{"compound": "CaVMoO6", "space_group": "Cc, no. 9", "method": "HSE06", "calculated smallest direct gap [eV]": 2.69}
{"compound": "CsNa2Be6(BO3)5", "space_group": "C2, no. 5", "method": "r2SCAN", "hole effective mass at 16 degrees from the crystallographic a direction [mₑ]": 5.5, "valence-band hole effective mass at an angle of 16° to the reciprocal axis c* [mₑ]": 17, "b-axis hole effective mass [mₑ]": 40}
{"compound": "YNiPuO6", "space_group": "P-31c, no. 163", "method": "r2SCAN+U", "valence-band separation Ev1 − Ev2 within the VBM spin channel [eV]": 0.09}
{"compound": "Fe5Ni2Ir", "space_group": "I4/mmm, no. 139", "method": "r2SCAN", "Fe 3d projected DOS at the Fermi level (states/eV per Fe atom)": 0.68, "Ni 3d projected DOS at the Fermi level (states/eV per Ni atom)": 0.83, "Ir 5d projected DOS at the Fermi level (states/eV per Ir atom)": 0.24}
{"compound": "CsCu2F4", "space_group": "C2/c, no. 15", "method": "r2SCAN+U", "average Bader volume per Cs atom [Å³]": 33.6, "average Bader volume per Cu atom [Å³]": 13.6, "average Bader volume per F atom [Å³]": 14.3}
{"compound": "Ag3Al4", "space_group": "I4mm, no. 107", "method": "r2SCAN", "n(Ag 4d) per atom summed over filled states": 9.8, "EF-referenced center of mass of the occupied Ag 4d partial DOS [eV]": -5.62, "n(Al 3p) per atom summed over filled states": 2.3, "EF-referenced center of mass of the occupied Al 3p partial DOS [eV]": -4.23}
{"compound": "BiTcO4F", "space_group": "C2/m, no. 12", "method": "r2SCAN", "n(O 2p) per atom summed over filled states": 4.8, "VBM-referenced center of mass of the occupied O 2p partial DOS [eV]": -4.50, "n(F 2p) per atom summed over filled states": 5.6, "VBM-referenced center of mass of the occupied F 2p partial DOS [eV]": -4.77}
{"compound": "Mg5Au2", "space_group": "Ibam, no. 72", "method": "r2SCAN", "reflectance dip wavelength [nm]": 700, "R_min at the reflectivity dip [%]": 72}
{"compound": "Y2AgAu4Ga3", "space_group": "P-4m2, no. 115", "method": "r2SCAN", "electric field gradient (EFG) Vzz at yttrium nuclei [×10²¹ V/m²]": 3.60, "Y-site field-gradient asymmetry parameter": 0.27, "electric field gradient (EFG) Vzz at silver nuclei [×10²¹ V/m²]": -4.22, "Ag-site field-gradient asymmetry parameter": 0.00}
{"compound": "Zr2CuZn16", "space_group": "R3m", "method": "r2SCAN", "real part of the dielectric constant at a wavelength of 633 nm": 3.3, "imaginary permittivity ε″ at 633 nm": 24}
{"compound": "Tl6TaCl12", "space_group": "R-3", "method": "r2SCAN+rVV10", "average Bader volume per Tl atom [Å³]": 30.9, "average Bader volume per Ta atom [Å³]": 10.9, "average Bader volume per Cl atom [Å³]": 31.3}
{"compound": "CaRuSn4", "space_group": "I4/mcm, no. 140", "method": "r2SCAN", "reflectivity for light of wavelength 450 nm [%]": 44, "reflectivity for light of wavelength 550 nm [%]": 44, "reflectivity for light of wavelength 633 nm [%]": 54, "reflectivity for light of wavelength 650 nm [%]": 55}
{"compound": "TlSeS2", "space_group": "P1", "method": "r2SCAN+rVV10", "energy offset between the first and second valence bands [eV]": 0.54}
{"compound": "Rb2AgNp3O12", "space_group": "R-3m", "method": "r2SCAN shifted to the HSE06 gap", "calculated onset energy in excess of the band gap Eg [eV]": 0.16, "energy at which direct absorption first reaches 10 per micrometre [eV]": 3.27, "direct absorption coefficient at 589 nm [per μm]": 0.00, "ideal solar cell efficiency for a 0.5 μm thick absorber with direct absorption only [%]": 8.4}
{"compound": "Ag5Au6Sn", "space_group": "Immm, no. 71", "method": "r2SCAN", "ρλ figure of merit along the worst transport axis [×10⁻¹⁶ Ω m²]": 12.4}
{"compound": "YCuGa", "space_group": "P-6m2, no. 187", "method": "r2SCAN", "compression modulus [GPa]": 88}
{"compound": "Sc2VMoO6", "space_group": "R3, no. 146", "method": "r2SCAN+U", "largest spin magnetic moment in an atom-centered sphere [Bohr magnetons]": 1.69}
{"compound": "Ru2OF5", "space_group": "P3121, no. 152", "method": "r2SCAN", "band-gap shift per unit pressure [meV/GPa]": 4.8, "calculated slope of Eg versus the natural logarithm of volume [eV]": -0.26, "calculated derivative of the smallest direct gap with respect to ln V [eV]": -0.21, "slope of ln(magnetic moment) vs. ln(volume)": 0.48, "bulk modulus of elasticity [GPa]": 55.0}
{"compound": "K3CmSi2O7", "space_group": "P63/mmc, no. 194", "method": "r2SCAN", "calculated SOC-corrected band gap [eV]": 2.66}
{"compound": "Ca2CuNiN2", "space_group": "Pmmm, no. 47", "method": "r2SCAN", "volume-normalized absorption cross section of a small nanosphere in water (400–700 nm) [μm²/μm³]": 17, "volume-normalized absorption cross section of a small nanosphere in water (700–1350 nm) [μm²/μm³]": 9.6}
{"compound": "K2Cu2ThS4", "space_group": "C2/m, no. 12", "method": "r2SCAN", "electron m* (∥ c) [mₑ]": 0.68, "electron effective mass me* along the b direction [mₑ]": 0.72, "effective electron mass along a* [mₑ]": 20}
{"compound": "CoP2O6", "space_group": "C2/c", "method": "r2SCAN+U", "b-axis hole effective mass [mₑ]": 9.9, "m* of holes at 5° from the c-axis [mₑ]": 15}
{"compound": "Al10Si2O19", "space_group": "Pm, no. 6", "method": "r2SCAN", "compression modulus [GPa]": 117, "experiment": "Al5SiO9.5 (alloy, mullite, Pbam): bulk modulus 169.4 GPa (single crystal, 298 K, derived from single-crystal elastic constants, Brillouin spectroscopy)"}
{"compound": "ScAg3Au12", "space_group": "P4/mmm, no. 123", "method": "r2SCAN", "Ag–Au nearest-neighbor distance [Å]": 2.90, "shortest Au–Au distance [Å]": 2.90, "Sc–Au nearest-neighbor distance [Å]": 2.91}